Calculated properties

r2SCAN+rVV10 gives C2H18CdN2O12S2 in P-1 an energy spacing of the two uppermost valence bands of 0.00 eV.
DFT-r2SCAN predicts that BaGa2O4 in Cmc2_1 has an energy spacing of the two uppermost valence bands of 0.00 eV.
r2SCAN+rVV10 gives Cd2TeS in R3m an energy spacing of the two uppermost valence bands of 0.00 eV.
DFT-r2SCAN predicts that Y2GeWO8 in I-4 has an energy spacing of the two uppermost valence bands of 0.00 eV.
r2SCAN+rVV10 predicts that K2CeSc2Se6 in C2/m has an energy spacing of the two uppermost valence bands of 0.00 eV.
DFT-r2SCAN predicts that SrZrO3 in P4mm has an energy spacing of the two uppermost valence bands of 0.00 eV.
DFT-r2SCAN gives NaLa2GaS5 in Cmc21 an energy spacing of the two uppermost valence bands of 0.20 eV.
r2SCAN+rVV10 predicts that C16H10N4O2 in P-1 has an energy spacing of the two uppermost valence bands of 0.01 eV.
r2SCAN+rVV10 gives CsSmCdTe3 in Cmcm an energy spacing of the two uppermost valence bands of 0.06 eV.
r2SCAN+rVV10 predicts that LiBa4Pa3S12 in Im-3m has an energy spacing of the two uppermost valence bands of 0.00 eV.
r2SCAN+rVV10 predicts that C3H8AgN5O2 in P2_1 has an energy spacing of the two uppermost valence bands of 0.00 eV.
r2SCAN+rVV10 predicts that C12H14O7 in P2_1 has an energy spacing of the two uppermost valence bands of 0.00 eV.
r2SCAN+rVV10 gives KNaTeCl6 in P312 an energy spacing of the two uppermost valence bands of 0.81 eV.
r2SCAN+rVV10 predicts that C6H16B10 in P-1 has an energy spacing of the two uppermost valence bands of 0.10 eV.
r2SCAN+rVV10 predicts that NbPS6 in I4_1/acd has an energy spacing of the two uppermost valence bands of 0.10 eV.
r2SCAN+rVV10 gives C16H16O5S in P-1 an energy spacing of the two uppermost valence bands of 0.00 eV.
DFT-r2SCAN gives KPH4 in Cmcm an energy spacing of the two uppermost valence bands of 0.80 eV.
DFT-r2SCAN gives MgZnSi2O6 in C2/c an energy spacing of the two uppermost valence bands of 0.00 eV.
r2SCAN+rVV10 predicts that C17H21NO in P-1 has an energy spacing of the two uppermost valence bands of 0.02 eV.
DFT-r2SCAN gives Ba2TaO3N in Cmcm an energy spacing of the two uppermost valence bands of 0.84 eV.
DFT-r2SCAN predicts that NaLi2AlF6 in R3 has an energy spacing of the two uppermost valence bands of 0.00 eV.
r2SCAN+rVV10 predicts that Cs2LiGeBr5 in Cmc2_1 has an energy spacing of the two uppermost valence bands of 0.00 eV.
DFT-r2SCAN gives CdRhF5 in C2/c an energy spacing of the two uppermost valence bands of 0.07 eV.
r2SCAN+rVV10 predicts that TlPb2Cl5 in P2_1/c has an energy spacing of the two uppermost valence bands of 0.00 eV.
DFT-r2SCAN gives NaLi2AlH6 in R3 an energy spacing of the two uppermost valence bands of 0.06 eV.
r2SCAN+rVV10 predicts that Cd(C4H3N2Cl)2(SCN)2 in P-1 has an energy spacing of the two uppermost valence bands of 0.06 eV.
r2SCAN+rVV10 predicts that Sm3CBr5 in P-1 has an energy spacing of the two uppermost valence bands of 1.40 eV.
DFT-r2SCAN predicts that SmPO4 in P6422 has an energy spacing of the two uppermost valence bands of 0.16 eV.
DFT-r2SCAN gives Cs2ThO3 in C2/m an energy spacing of the two uppermost valence bands of 0.02 eV.
DFT-r2SCAN predicts that NaGaSiS4 in Cmcm has an energy spacing of the two uppermost valence bands of 0.28 eV.
DFT-r2SCAN gives BaSrBiSbO6 in P-1 an energy spacing of the two uppermost valence bands of 0.10 eV.
DFT-r2SCAN gives spinel MgRh2O4 an energy spacing of the two uppermost valence bands of 0.00 eV.